Calculated properties

HSE06 run on C vacancy near the interface of SiO2 on 4H-SiC(11-20), 4H-SiC region, 2.2 Å from interface no. 2, 4 Si in the site's first coordination shell (remark: one site in one model; a metastable level; the defect moves or rebonds away from this site; a charge may be bound only by the small cell; this method missed its lab check) finished: transition level above valence band of 4H-SiC (-1/-2) = 3.08 eV, transition level below conduction band of 4H-SiC (-1/-2) = 0.05 eV, transition level above valence band of amorphous SiO2 (-1/-2) = 5.20 eV, transition level below conduction band of amorphous SiO2 (-1/-2) = 2.27 eV